[hybrid DFT (HSE06)] Ge4Se3S (P-1), F on S's site, an ordered alloy: minimum F–Ge interatomic distance in charge state +1 = 2.04 Å, off-center distance of the F dopant, charge state +1 = 0.73 Å, minimum F–Ge interatomic distance in charge state -1 = 1.85 Å, off-center distance of the F dopant, charge state -1 = 0.74 Å
[DFT (r2SCAN)] α-quartz GeO2 (P3_121, trigonal), point defect F_i: minimum F–Ge interatomic distance in charge state +1 = 1.89 Å, minimum F–Ge interatomic distance in charge state 0 = 1.85 Å